DFT results

When the MoSi2(10-11) surface reaction MoOI4* → MoI4* + O* (hexagonal crystal structure, Si-terminated slab) is calculated with harmonic transition-state theory on RPBE//rev-vdW-DF2 (remark: the surface itself rearranges; the saddle has no imaginary mode on a rigid slab; further bonds break past the saddle), the lg(k_rev/s⁻¹) at 300 °C, site-normalised, unit coverages is 4.9.

When loss of NH3 from gas-phase Fe(CO)3(NH3)⁺ to form Fe(CO)3⁺ is calculated with ωB97M-V//ωB97X-D3(BJ) (remark: not checked against measurements; far from the other functionals; a ground state's spin is unsure), the E_diss at 0 K is 1.75 eV.

We ran HSE06 on r2SCAN+rVV10 geometries on (Lu, Ta):HfO2, antipolar orthorhombic Pbca, Lu/(all cations) = 6.25%, Ta/(all cations) = 6.25% (fully relaxed, single Hf28Lu2Ta2O64 SQS) (remark: not checked against measurements) and found that its E_HOMO − E_HOMO(polar Pca2_1 phase), anion-aligned is -0.12 eV and its lowest unoccupied level relative to that of the polar Pca21 phase, aligned at the anions is -0.10 eV.

We ran HSE06 (relaxed in HSE06) + transition-state theory with r2SCAN prefactors on interstitial H in a non-crystalline In-Ga-Zn mixed oxide (In:Ga:Zn = 5:1:6 by moles of metal) (162-atom supercell, sample 4) (remark: a learned potential made the glass; the activation energy is too high, to judge by measurements) and found that its log₁₀(D / cm² s⁻¹) in charge state +1 at 100 °C is -15.1, its log₁₀(D / cm² s⁻¹) in charge state +1 at 200 °C is -12.2, its log₁₀(D / cm² s⁻¹) in charge state +1 at 300 °C is -10.3 and its log₁₀(D / cm² s⁻¹) in charge state +1 at 400 °C is -9.0.

When gaseous AlMe(Me-amd)⁺ (singlet, cation of: (N,N'-dimethylacetamidinato)(methyl)aluminium) is calculated with ωB97X-D3(BJ), the charge on the Al atom from Hirshfeld population analysis (HPA) is 0.79 e, the methyl ligand Hirshfeld charge q(Me) is -0.05 e and the Hirshfeld charge on the N,N'-dimethylacetamidinato ligand is 0.26 e.

When an unsupported 6-cation-layer slab model of the brookite TiO2 (210) surface (Miller indices referred to a 9.2 × 5.4 × 5.1 Å cell, clean surface) is calculated with one-shot HSE06 on r2SCAN+rVV10 orbitals and geometries (remark: not checked against measurements; one-shot gaps come out too wide in this compound; the k-mesh can miss a band edge), the electron affinity measured from the bulk E_C to the mean of the two surface vacuum levels is 3.99 eV.

We ran GGA-PBEsol on the band of the rock of SiH2 bonded to C and Si (mixed with the motion of the slab's own bonds; one mode per cell) at the reacting site before the step SiH2CH3* → SiH* + CH4(g) (at two bonded surface atoms (Si-SiH2CH3 and Si-H)) on otherwise hydrogen-covered silicon (110) face (simulation cell of 1.3 nm²) (remark: less sure, as it couples to atoms that were held) and found that its vibrational frequency in the harmonic approximation is 425 cm⁻¹.

When O incorporated on the P sublattice (O_P) in zinc-blende gallium phosphide (-1 charge state, 1 × 10²⁰ defects per cm³, excluding phonon scattering by free carriers) is calculated with r2SCAN + T-matrix and Boltzmann transport (remark: this method missed its lab check on dopants that give free carriers; the defect's scattering is probably a little low), the lattice contribution to the thermal conductivity at 200 K is 56.3 W/m-K, the lattice contribution to the thermal conductivity at 400 K is 31.5 W/m-K and the lattice contribution to the thermal conductivity at 600 K is 22.6 W/m-K.

When an O atom (bonded to 2 In and 2 Zn; 3.35 Å from the defect) at an O vacancy (charge +2; the missing O was bonded to 1 Ga and 2 Zn; nearest metals Ga at 2.0 Å, Zn at 2.1 Å, Zn at 2.7 Å, Ga at 3.1 Å and Ga at 3.1 Å) in amorphous InGaZnO4 (cooled at 3 K/ps) is calculated with r²SCAN (remark: such values missed their lab check; a learned potential made the glass; the structure isn't a minimum in HSE06; includes a lasting rearrangement of the glass), the ¹⁷O quadrupole coupling constant (C_Q) is -2.36 MHz and the quadrupolar asymmetry parameter η_Q is 0.89.

When the etch step (*Si)2(*SiF)GeF + F2(g) → (*Si)(*SiF)GeF2 + *SiF (F2 breaking the Ge-Si back bond) on (100)-(2×1) Si0.5Ge0.5 with one F on each dimer atom (1.22 nm² cell, Ge site starting with one 1.74 Å bond to F and 2.40, 2.41 and 2.46 Å bonds to Si) is calculated with RPBE//r2SCAN+rVV10 (remark: not checked against measurements; one random arrangement of the alloy), the energy of the product relative to the separated reactants is -5.44 eV.

When HCN adsorbed on Ir(111) is calculated with r2SCAN+rVV10//rev-vdW-DF2 (remark: the same calculation in rev-vdW-DF2 missed its lab check on binding energies), the ΔG of adsorption at 200 °C and a pressure of 10 Pa, harmonic adsorbate model is -0.42 eV, the ΔG of adsorption at 300 °C and a pressure of 10 Pa, harmonic adsorbate model is -0.16 eV and the ΔG of adsorption at 400 °C and a pressure of 10 Pa, harmonic adsorbate model is 0.10 eV.

We ran r²SCAN on an O atom (bonded to 3 Ga; 2.84 Å from the defect) at interstitial H (charge -1; as H on metal; nearest metals Ga at 1.6 Å, Zn at 2.4 Å, Ga at 3.0 Å, Ga at 3.2 Å and Zn at 3.3 Å) in amorphous GaZnO_x (Ga/Zn = 1/1) (remark: such values missed their lab check; a learned potential made the glass; usually not the lowest form at this charge) and found that its ¹⁷O quadrupole coupling constant (C_Q) is -2.05 MHz and its quadrupolar asymmetry parameter η_Q is 0.47.

When Cl incorporated on the O sublattice (Cl_O) in magnesium oxide [Fm-3m] (lowest-energy configuration for each charge state) is calculated with r²SCAN (remark: not checked against measurements), the V_rel (q = +1, E_F = VBM) is 14.1 Å³, the ΔV_rel (q = +1, E_F = E_C) is 23.9 Å³, the dΔE_f/dε for (001) in-plane biaxial strain (positive in tension), q = +1, ε_F = 0 at the VBM is -204 meV/% and the strain derivative of the defect formation energy under uniaxial tension along [110], charge state +1, Fermi level at the VBM is -97 meV/%.

We ran RPBE//r2SCAN+rVV10 on the reaction ZrI2* + 2 F* → Zr vacancy + ZrF2I2(g) at a top Zr atom (originally bonded to 6 F) on (100) surface of β-ZrF4 (cell area 1.54 nm²) (remark: not checked against measurements) and found that its ΔE_des of the etch product is -0.25 eV.

When the reaction Ru(tmm)(CO)3 → C7H5O3Ru* + H* (by C-H scission; Ru(tmm)(CO)3 = tricarbonyl(trimethylenemethane)ruthenium) at a full inhibitor layer of pyridine (bound by pyridine → C5H4N* + ½ H2; 4.6 per nm²) on bare Mo(110) slab (supercell area of 1.54 nm²) is calculated with r2SCAN+rVV10 (remark: not checked against measurements), the transition-state energy relative to the separated reactants is 1.92 eV, the activation energy E_a referenced to the adsorbed state is 2.43 eV, the increase in TS energy caused by the inhibitor, relative to the uninhibited surface, each at its best site is 7.11 eV and the reaction energy from the separated reactants to the adsorbed products is 0.69 eV.

When single-layer HfSe2 stacked on polar single-layer CuInP2Se6 (√3×√3 on 1×1 cells, rotated by 30°, the polar layer strained to fit, as the polar layer's dipole switches from away from HfSe2 to toward it) is calculated with HSE06-D3(BJ) on r2SCAN+rVV10 geometries (remark: not checked against measurements), the variation of the out-of-plane electrostatic potential step Δφ (upper vacuum minus lower vacuum) is 0.711 V.

We ran r2SCAN on r2SCAN+rVV10 geometries on a surface W atom (bonded to 10 W, and to 2 C of the adsorbate; level with the adsorbate-free surface's top heavy atom; one of 2 alike) beside intact adsorbed 3-hexyne on W(110) (clean surface) (coverage = 0.88/nm2) and found that its ground-state q_Bader(W) is 0.30 e and its Bader atomic charge q(W) in the core-hole final state, hole charge counted is -0.28 e.

We ran r2SCAN+rVV10 on wurtzite GaN with Y on 8.33% of the cation sites ((0001) film at +1% biaxial strain, one quasi-random Ga44Y4N48 cell) and found that its Bader charge of Ga (average) is 1.65 e, its Bader charge of Y (average) is 2.01 e and its Bader charge of N (average) is -1.68 e.

When two adjacent Se vacancies on the same face of suspended single-layer 1T-SnSe2 is calculated with HSE (remark: such values missed their lab check), the acceptor ionization energy (0/-1) is 1.80 eV, the E_c − ε(0/-1) is -0.28 eV, the (0/-1) transition level referenced to vacuum is -4.78 eV, the ε(-1/-2) − E_v is 2.11 eV, the E_c − ε(-1/-2) is -0.59 eV and the (-1/-2) transition level referenced to vacuum is -4.47 eV.

When an F atom (bonded to Ti, and to Ru of the surface) of intact adsorbed TiF4 on bare RuAl(110) surface (coverage = 1.00/nm2) is calculated with PBEsol ΔSCF on r2SCAN+rVV10 geometries (remark: its lab check passed, but had no case like this), the F 1s binding energy (referenced to the Fermi level, calibrated to one measured line) is 684.06 eV.

We ran HSE06 on r2SCAN geometries on an O atom (bonded to 1 In, 1 Ga and 1 Zn at 1.82 to 2.10 Å) in a-In–Ga–Zn–O with cation ratio In:Ga:Zn = 1:2:1 (no defects, quench #3) (remark: such values missed their lab check; a learned potential made the glass) and found that its ¹⁷O quadrupole coupling constant (C_Q) is 4.72 MHz.

We ran optB88-vdW//rev-vdW-DF2 on the reaction AlH(CH3)2Cl* → AlH(CH3)Cl* + CH3* on Al/Ir-terminated IrAl(110) (remark: the same calculation in rev-vdW-DF2 missed its lab check; a bond is so stretched that an adsorbate may be little more than its pieces; the barrier may be far too high, as the path may not begin at the reactant's lowest pose; no saddle, as the path falls straight to the products) and found that its energy barrier of the proposed pathway from the adsorbed reactant is 0.24 eV.

We ran PBEsol ΔSCF on r2SCAN geometries on Ag at an interstitial site (Ag_i) in β-silicon nitride (charge +1, atom: Ag with 9 N at 2.39 to 2.82 Å and 5 Si at 2.75 to 3.08 Å, part of the defect) (remark: such values missed their lab check, which had only other elements) and found that its Ag 3d core-level binding energy shift relative to substitutional Ag on the Si site in charge state -3 is 4.20 eV.

When the band of the torsion of OH bonded to Si (one mode per cell) at the reacting site before the step O-H* + SiMe3(NMe2) → O-SiMe2(NMe2)* + CH4 on amorphous SiO2 slab bearing 4.1 OH per square nanometer of surface (simulation cell of 1.5 nm²) is calculated with GGA-PBEsol (remark: not checked against measurements; one small patch, and a learned potential made the glass; less sure, as it couples to atoms that were held; rough, from few k-points), the total in-plane IR intensity per cell (both components added) is 6.9 km/mol.